Crystal  Space group  System  Functional  Calculated band gap [eV]  expt.
Cs₂CuInI₆  Fm3̄m  -  PBE+D3  0.00  -
Mg₂SO  P4/mmm  (001) biaxial strain, ε = -1%  HSE06@PBE  4.68  -
BeTiCTe  I2₁2₁2₁  -  r2SCAN  0.00  -
CuSbCl₄  P2/m  with the lattice vectors of CuSbBr₄  LDA  0.59  -
PbSrZr₂O₆  Cm  -  r2SCAN  3.98  -
fcc Pd  -  under 3 GPa  LDA  0.00  Pd (Fm-3m) at ambient pressure: band gap = 0 eV (a metal, no gap)
Ca₂NCl  P3̄m1  -  HSE06@PBE  3.46  -
SrTiO3  P4mm  -  GW (G0W0 from PBE)  3.29  SrTiO3 (perovskite): band gap = 3.2 eV (n-type anode, band-gap light photon energy)
TaSbO₅  I4mm  -  revTPSS  2.23  -
Pb₂HfNbO₆  P4/mmm  sheared by +2.25% between the [110] and [001] axes  optB88-vdW  0.00  -
Al₂CTe  R3m  sheared by +1.5% between the [11̄00] and [0001] axes  HSE06  0.41  -
Zr11VO24  Pmm2  +3% biaxial strain in the (001) plane, other dimensions held  HSEsol  2.81  -
In3GaP2As2  Cm  -  HSE06@PBE  0.85  -
LiPt₂Sn  P6₃/mmc  -  r2SCAN  0.00  -
Ba₂FeNbO₆  Amm2  (001) biaxial strain, ε = +1.6%  r2SCAN  0.00  -
LiBaBiTeO₆  F4̄3m  -  PBE  1.57  -